Computed values

amorphous InGaZnO4 of low density (4.75 g/cm³), H atom (neighbours Ga at 1.63 Å (which has 3 O), In at 1.89 Å (4 O); nearest O at 2.72 and 2.76 Å) at an O vacancy holding one H (charge 0; as H on metal; the missing O was bonded to 2 In and 1 Ga; nearest metals Ga at 1.7 Å, In at 1.9 Å, Ga at 3.3 Å, In at 3.4 Å and Zn at 3.7 Å) by HSE06 on r2SCAN geometries (remark: not checked against measurements; a learned potential made the glass; this form is never the stable one in HSE06) => ¹H isotropic hyperfine coupling constant 6.8 MHz, A_min(¹H) (hyperfine principal value of smallest magnitude) 5.8 MHz, principal ¹H hyperfine coupling constant of intermediate magnitude 6.3 MHz, strongest principal hyperfine coupling to the hydrogen-1 nucleus 8.2 MHz
sinoite (disilicon dinitride oxide), vacancy on the silicon sublattice (V_Si), net spin 0 μB at charge -2 and 1 μB at charge -3, in a metastable form at charge -2 by HSE06 (remark: a lower electronic state was found; the carrier changes its orbital on the way; one vibration describes it poorly; such barriers missed their lab check, and real ones can be far lower) => Marcus barrier for electron capture in charge state -2 0.00 eV
CH4 on the rutile TiO2 (110) surface, bare, coverage 0.87 per nm², intact by r2SCAN+rVV10 => net charge of the adsorbed species by Bader partitioning 0.02 e, adsorption-induced vacuum level shift -0.19 eV
fourth transition state in the aqueous cleavage of the Si-N bond of Si(NH2)3-NHSiH3 (a cluster model of silicon nitride) by water (helped by F⁻), 3 further explicit waters, etchant at 1 mol/L, associative path; at this point: Si-N breaks by ωB97M-V/SMD//B3LYP-D4 => Wiberg bond index of the Si–N bond to the leaving group 0.20, intrinsic atomic orbital partial charge on the central silicon atom 1.72 e, IAO atomic charge on the departing N atom -0.97 e
amorphous In-Zn-O with In:Zn = 1:2, O atom (bonded to 3 In and 1 Zn; 3.88 Å from the defect) at interstitial H (charge -1; as H on metal; nearest metals Zn at 1.5 Å, In at 2.2 Å, Zn at 2.5 Å, In at 2.6 Å and Zn at 2.8 Å) by r2SCAN (remark: such values missed their lab check; a learned potential made the glass; usually not the lowest form at this charge; includes a lasting rearrangement of the glass) => ¹⁷O QCC (C_Q) 3.52 MHz, asymmetry parameter of the nuclear quadrupole interaction 0.26
β-Si3N4(0001) with 6.0 NH2 and 6.0 NH per nm², band of the Si-N stretch of NH bonded to Hf and Si (mixed with the motion of the slab's own bonds; one mode per cell) at the reacting site after the step N-H* + Hf(NMe2)4 → N-Hf(NMe2)3* + HNMe2, 1.5 nm² cell by PBEsol (remark: not checked against measurements; the product may have lower forms; rough, from few k-points) => sum of the two in-plane components of the infrared intensity per cell 27 km/mol
the gas-phase reaction Sc(NH2)3 → Sc(NH2)2 + NH2 by a collision-limit estimate on CCSD(T)//PBE0-D3(BJ) (remark: not checked against measurements) => upper bound on log10(k∞/s⁻¹) at 200 °C -29.1, upper bound on log10(k∞/s⁻¹) at 300 °C -20.9, upper bound on log10(k∞/s⁻¹) at 400 °C -15.1
gas-phase reaction Y(Me-amd)3 + H2O → Y(OH)(Me-amd)2 + HMe-amd, Me-amd: N,N'-dimethylacetamidinato by ωB97M(2)//PBE0-D3(BJ) (remark: not checked against measurements; the saddle lies below the separated products; the reactants first form a complex; the barrier from the reactants' complex may be much higher) => ΔH‡ (298 K), one step, relative to separated reactants -55.6 kJ mol⁻¹